Simulation summary

Compound, Functional, Remark, Transition-state Hf–C bond length for the bond being broken [angstrom], net adsorbate charge at the transition state from Bader analysis [e], ΔZPE‡ (forward) [eV]
the reaction Hf(CH3)Cp2* → HfCp2* + CH3* on Hf/N-terminated HfN(100), rev-vdW-DF2, the saddle has no imaginary mode on a rigid slab, 3.78, -0.73, -0.07